Computed values

compound & symmetry & theory & elastic constant C13 [GPa] & elastic constant C33 [GPa] & elastic constant C44 [GPa] & Voigt-Reuss-Hill Poisson ratio ν_VRH \\
\hline
CoAl2 & I4/mmm, #139 & DFT-PBEsol & 118.0 & 215.6 & 149.9 & 0.303 \\